Within hybrid DFT (HSE06), C on O's site next to N on O's site in monoclinic HfO2 (P21/c) (in its lowest form at each charge) (remark: the supercell may bias an open shell's anisotropy; its two charges lie on unlike sites or axes; not checked against measurements) is found to have a thermodynamic transition level ε(+2/+1) relative to the valence band maximum at a hydrostatic volumetric strain of -1.5% of 3.198 eV, a thermodynamic transition level ε(+2/+1) relative to the valence band maximum at a hydrostatic volumetric strain of +1.5% of 3.248 eV, a defect level E(+2/+1) − E_v, (001) biaxial strain of -2% of 3.050 eV, a defect level E(+2/+1) − E_v, (001) biaxial strain of +2% of 3.415 eV, a thermodynamic transition level ε(+2/+1) relative to the valence band maximum, uniaxial stress along [100] giving -1% strain of 3.219 eV and a thermodynamic transition level ε(+2/+1) relative to the valence band maximum, uniaxial stress along [100] giving +1% strain of 3.210 eV.
The H-C pair (H_i–C_N) in AlN (lowest-energy structure taken separately for each charge) was studied in hybrid DFT (HSE06) (remark: the pair may not be bound; not checked against measurements), where its thermodynamic transition level ε(0/-2) relative to the valence band maximum at a hydrostatic volumetric strain of -1.5% equals 4.508 eV, its thermodynamic transition level ε(0/-2) relative to the valence band maximum at a hydrostatic volumetric strain of +1.5% equals 4.431 eV, its defect level E(0/-2) − E_v, (001) biaxial strain of -2% equals 4.699 eV, its defect level E(0/-2) − E_v, (001) biaxial strain of +2% equals 4.214 eV, its defect level E(0/-2) − E_v in the most stable orientation, uniaxially stressed along [100] to -1% strain equals 4.523 eV and its defect level E(0/-2) − E_v in the most stable orientation, uniaxially stressed along [100] to +1% strain equals 4.438 eV.
Within hybrid DFT (HSE06), Mo at the Si position (Mo_Si) in 3C-SiC (lowest-energy structure taken separately for each charge) (remark: not checked against measurements) is found to have a thermodynamic transition level ε(+2/+1) relative to the valence band maximum at a hydrostatic volumetric strain of -1.5% of 0.643 eV, a thermodynamic transition level ε(+2/+1) relative to the valence band maximum at a hydrostatic volumetric strain of +1.5% of 0.601 eV, an ε(+2/+1) − E_VBM at -2% (001) biaxial strain, lowest-energy orientation of 0.507 eV, an ε(+2/+1) − E_VBM at +2% (001) biaxial strain, lowest-energy orientation of 0.389 eV, a defect level E(+2/+1) − E_v in the most stable orientation, uniaxially stressed along [110] to -1% strain of 0.544 eV and a defect level E(+2/+1) − E_v in the most stable orientation, uniaxially stressed along [110] to +1% strain of 0.562 eV.
Within hybrid DFT (HSE06), Os at the Mg position (Os_Mg) in MgO (lowest-energy structure taken separately for each charge) (remark: the supercell may bias an open shell's anisotropy; not checked against measurements) is found to have a thermodynamic transition level ε(+2/+1) relative to the valence band maximum at a hydrostatic volumetric strain of -1.5% of 2.460 eV, a thermodynamic transition level ε(+2/+1) relative to the valence band maximum at a hydrostatic volumetric strain of +1.5% of 2.549 eV, an ε(+2/+1) − E_VBM at -2% (001) biaxial strain, lowest-energy orientation of 2.369 eV, an ε(+2/+1) − E_VBM at +2% (001) biaxial strain, lowest-energy orientation of 2.580 eV, a defect level E(+2/+1) − E_v in the most stable orientation, uniaxially stressed along [110] to -1% strain of 2.449 eV and a defect level E(+2/+1) − E_v in the most stable orientation, uniaxially stressed along [110] to +1% strain of 2.481 eV.